First-principles data

compound  space group  system  functional  result
Cs2CaZn2Se3S  Cm, #8  on the lattice of Cs2SrZn2Se3S  r2SCAN  lowest optical-branch frequency at the BZ center (negative for an imaginary mode) 41.96 1/cm
SiC  P3m1  +3% uniaxial strain along [11-20], other dimensions held  AM05  strain energy 13.71 meV atom⁻¹; uniaxial stress (+ tensile, − compressive) 13.88 GPa
MgVI4  P2/m  -  rVV10  mean atomic volume 33.4 Å³ per atom
intermetallic Rh2CuAl  I4/mmm, #139  on the lattice of Pt2CuAl  PET-OMat-S (machine-learned potential)  lowest optical-branch frequency at the BZ center (negative for an imaginary mode) 91.90 1/cm
Ti2PdSb3  P-4m2  -  PBEsol  ΔE_f -0.46 eV per atom
Sc2AlN3 (scandium aluminum nitride)  P-3m1, #164  -1.5% biaxial strain in the (0001) plane  SCAN  strain energy 8.850 meV atom⁻¹; average in-plane stress (tensile positive) -9.109 GPa
Ba2CaPbS4 (barium calcium lead sulfide)  P2/m, #10  -  PET-OMat-S (machine-learned potential)  ΔE_f -1.69 eV per atom
Be2ScWS3O3  P1  -  PBEsol  VRH shear modulus G 50.06 GPa; Young's modulus (Voigt–Reuss–Hill average) 130.1 GPa; Poisson's ratio from the Hill-averaged bulk and shear moduli 0.300; polycrystalline longitudinal sound velocity 5.909 km s⁻¹; S-wave velocity of the polycrystalline material 3.160 km s⁻¹; θ_D from elastic constants 447.5 K
Pb2CdS2Se  I4/mmm, #139  -  PBEsol  N(E) within ~0.2 eV of E_F 0.062 states/eV per atom
YAlCO  P63mc  -  vdW-DF2  mean atomic volume 14.1 Å³ per atom
intermetallic Au8Mn3Cu  C2/m, #12  -  PBEsol  N(E) within ~0.4 eV of E_F 0.412 states/eV per atom; spin polarization near E_F -24.41 %; maximum zone-centre phonon frequency ω_max of the modelled cell 217.2 1/cm; largest single-site spin moment (m_max) 3.884 Bohr magnetons
Sc3YO (scandium yttrium oxide)  Pm-3m, #221  at 0.5 GPa  PBEsol  N(E) within ~0.2 eV of E_F 1.459 states/eV per atom
Pb4MgTeSe4  I4/m, #87  -  PBEsol  ΔE_f -0.60 eV per atom
CaZnGa2Si (calcium zinc gallium silicide)  Imm2, #44  -  HSE12+SOC  N(E) within ~0.2 eV of E_F 0.187 states/eV per atom
intermetallic Al3RhGa2  Immm, #71  -  PBEsol  compression modulus 105 GPa
BeSe (beryllium selenide)  P4/nmm, #129  -1% uniaxial strain along [100]  HSE06+BSE  n_BSE(589 nm) 2.518